First-principles data

Crystal & Space group & Theory & Remark & Highest zone-center phonon [cm⁻¹] \\
\hline
Zr$_2$MgAs$_2$ & No. 127 & DFT-PBEsol & without LO-TO splitting & 255 \\
SnWS$_2$Se$_2$ & No. 8 & rVV10 & without LO-TO splitting & 338 \\
SnAg$_3$Ba & No. 107 & PET-MAD-S 1.6 (machine-learned potential) & without LO-TO splitting & 162 \\
SrAg2AlSe4 & I222 & PET-OMAD-S (machine-learned potential) & without LO-TO splitting & 345 \\
BaSn2O3 & C2/c & MACE-MPA-0 (machine-learned potential) & without LO-TO splitting & 560 \\
InNbTa & No. 107 & PET-OMAD-S (machine-learned potential) & without LO-TO splitting & 192 \\
CoRhF6 & R-3 & DFT-PBEsol & without LO-TO splitting & 545 \\
Al$_4$CuCo$_2$Ru & No. 139 & DFT-PBEsol & without LO-TO splitting & 392 \\
Ni$_6$Fe$_5$Mn & No. 12 & PET-OMat-S (machine-learned potential) & without LO-TO splitting & 295 \\
Mn2Rh3Ge & P-3m1 & DFT-PBEsol & without LO-TO splitting & 261 \\
AgYOSe & No. 166 & DFT-PBEsol & without LO-TO splitting & 475 \\
Ti2SnN & P63/mmc & PET-OMAD-S (machine-learned potential) & without LO-TO splitting & 566 \\